HSE06 run on TaCrN in P31m, (10-10) surface, 4.4 Å film (remark: doubtful: it includes the strain energy of another functional's geometry) finished: specific surface energy = 1.57 J/m2
PET-OMat-S (machine-learned potential) run on Ti12HfIn3 in Imm2 finished: bulk modulus K = 101 GPa
r²SCAN run on SrAuBi in P6_3/mmc, neutral V(Au), supercell size: 24 atoms finished: mean radial displacement of the defect's first coordination shell (positive outward) = -0.174 Å, maximum displacement of a host atom from its unrelaxed position = 0.174 Å
r²SCAN+SOC run on MgInAl in P4/nmm, neutral Al(In), supercell size: 54 atoms (remark: doubtful) finished: density of states within about 0.4 eV of the Fermi energy = 0.440 states/eV per atom
HSE06 run on Ag7Cu2 in C2/m finished: theoretical bandgap energy = 0.00 eV
r²SCAN run on Ca2PdH4 in I4/mmm finished: me* = 0.24 m₀
mBEEF run on U2N2Te in I4/mmm (remark: doubtful: it includes the strain energy of another functional's geometry) finished: formation energy per atom = -1.25 eV/atom
r²SCAN run on Mg2C3(010) surface in C2/m, t_film = 11.6 Å finished: EA = 2.18 eV
HSE06 run on La2VPt3Si4 in P-4m2 finished: density of states within about 0.4 eV of the Fermi energy = 0.345 states/eV per atom, electron spin polarization in an energy window around EF = -4.81 %, maximum atom-resolved spin moment = 2.345 μ_B
HSE06 run on TaNb2Mo3(110) surface in P4/mmm, t_film = 6.8 Å finished: density of states within about 0.2 eV of the Fermi energy = 0.911 states/eV per atom
GGA-PBEsol run on IrAgCu6 in P4/mmm, Cd(Ag), 1 in every 4 substituted finished: density of states within about 0.4 eV of the Fermi energy = 0.584 states/eV per atom
r²SCAN run on RuCo2PtAl4 in Cmmm finished: density of states within about 0.4 eV of the Fermi energy = 0.326 states/eV per atom
GGA-PBEsol run on Ti4GeC2P in P-6m2, neutral Ge(i), supercell size: 32 atoms finished: density of states within about 0.4 eV of the Fermi energy = 0.429 states/eV per atom
GGA-PBEsol run on Zr2Cu2P3 in P-1, neutral P(i), supercell size: 28 atoms finished: density of states within about 0.4 eV of the Fermi energy = 0.354 states/eV per atom
r²SCAN+rVV10 run on natrochalcite-type NaH3Co2Mo2O10, Ga(Co), 1 in every 4 substituted finished: theoretical electronic gap between occupied and empty levels = 0.000 eV
r²SCAN run on BaSrMg2Si2 in P4mm, neutral Mg(Ba), 24-atom supercell, referenced to the pure elements finished: ΔEf = 1.80 eV
LDA run on Mg2Cd2S3Se(010) surface in Cm, t_film = 10.3 Å finished: E_vac − E_VBM = 6.12 eV
TM run on beta-MoB2 finished: density of states within about 0.4 eV of the Fermi energy = 0.297 states/eV per atom
HSE06 run on V2IrTe6(100) surface in C2/m, t_film = 9.6 Å (remark: doubtful: it includes the strain energy of another functional's geometry) finished: specific surface energy = 0.39 J/m2
r²SCAN run on CaYPd6 in P4/mmm, La(Ca), 1 in every 4 substituted finished: lattice constant a = 4.109 Å, c = 8.215 Å, mean distance between the dopant and its 12 nearest neighbours = 2.942 Å, relative variation of the volume per atom = 0.996 %
r²SCAN run on MnCu5Ge2 in Amm2 (remark: not the ground state) finished: theoretical bandgap energy = 0.00 eV
HSE06 run on TaRu5Si4 in P4/mmm, (110) surface, 8.2 Å film finished: theoretical bandgap energy = 0.00 eV
BLYP run on RuPS(001) surface in P2_1/c, t_film = 10.8 Å (remark: doubtful: it includes the strain energy of another functional's geometry) finished: specific surface energy = 0.48 J/m2
GGA-PBEsol run on Cs2WBr6 in Fm-3m, (111) surface, 18.3 Å film finished: electron work function = 4.05 eV
r²SCAN run on Ag5Cu in Amm2 finished: theoretical bandgap energy = 0.00 eV
GGA-PBEsol run on PtBiSb in P213, (001) surface, 6.6 Å film finished: specific surface energy = 0.76 J/m2
LDA run on Y2Se3(001) surface in Fddd, t_film = 18.1 Å (remark: doubtful: it includes the strain energy of another functional's geometry) finished: specific surface energy = 0.60 J/m2
GGA-PBEsol run on Pd4Au4Ag(100) surface in I4/mmm, t_film = 16.9 Å finished: electron work function = 5.13 eV
r²SCAN+SOC run on Mo5Pt4 in I4/mmm, neutral Mo vacancy (next to 6 Mo and 6 Pt), 27-atom cell, Mo-rich (remark: doubtful: it includes the strain energy of another functional's geometry) finished: ΔEf = 2.15 eV
SevenNet-0 (machine-learned potential) run on Cr2B in I4/mcm, Br substituting for B, 1 in 8 finished: substitution energy E_sub = 7.98 eV
r²SCAN+rVV10 run on W4STe7 in P3m1, neutral V(Te) (site 3 of 7), supercell size: 36 atoms finished: net spin magnetic moment per cell = 0.000 μ_B, maximum atom-resolved spin moment = 0.000 μ_B
r²SCAN run on Sr3Au2In7(100) surface in C2/m, t_film = 10.0 Å finished: mean NN distance = 2.972 Å, slab thickness between the outermost nuclei = 8.424 Å, shortest interatomic distance = 2.690 Å